Q: What does r²SCAN+U give for Cs3NiF6 in #12?
A: The ΔE_f is -2.62 eV atom⁻¹.

Q: What does r2SCAN give for perovskite strontium hafnium sulfide in #62?
A: The ρ is 5.17 g cm⁻³, the signed distance to the hull of all other phases (positive above) is 7 meV atom⁻¹ and the E_coh per atom is 5.49 eV atom⁻¹.

Q: What does HSE06 give for Ca3AsN in Pnma?
A: The calculated bandgap is 1.66 eV.

Task: estimate the DD-r²SCANH with spin-orbit coupling result for Y2Mg6S9 in #162.
Answer: offset of the lowest direct gap above the band gap computed with DD-r²SCANH 0.24 eV

Task: estimate the r2SCAN result for Ca2ZnGe in #225.
Answer: ΔE_f -0.51 eV atom⁻¹

Task: estimate the r2SCAN result for RbNaO2 in #62.
Answer: magnetic moment per atom 0.00 Bohr magnetons per atom

Q: What does r²SCAN+rVV10 give for Nb4I13Br3 in P1?
A: The ΔE_f is -0.67 eV atom⁻¹.

Task: estimate the r2SCAN result for GdRu4Si4 in P4/nmm.
Answer: incompressibility 196 GPa